Calculations on polar orthorhombic (Pca21) Hf₀.₅Zr₀.₅O₂ with Si on 3.12% of the cation sites and Ce on 3.12% of the cation sites (zero pressure, one Hf₁₅Zr₁₅SiCeO₆₄ SQS) with r2SCAN+rVV10 yield a mean Bader charge of Si of 3.27 e, a mean Bader charge of Hf of 2.73 e, a mean Bader charge of Zr of 2.69 e, a mean Bader charge of Ce of 2.41 e and a mean Bader charge of O of -1.36 e. With r2SCAN+rVV10, we obtain for polar orthorhombic (Pca21) ZrO₂ with Si on 3.12% of the cation sites and Ce on 3.12% of the cation sites (zero pressure, one Zr₃₀SiCeO₆₄ SQS) a mean Bader charge of Si of 3.28 e, a mean Bader charge of Zr of 2.69 e, a mean Bader charge of Ce of 2.41 e and a mean Bader charge of O of -1.35 e.